DFT results

Within HISS, the O vacancy complexed with a Nb-on-Hf substitution in monoclinic hafnium oxide (on the O site with 4 Hf neighbours at a mean 2.20 Å, net spin 1 μB at charge 0 and 2 μB at charge -1) (remark: the host also self-traps holes; such values missed their lab check) is found to have an emission FWHM at 0 K for hole capture in charge state -1 of 0.52 eV.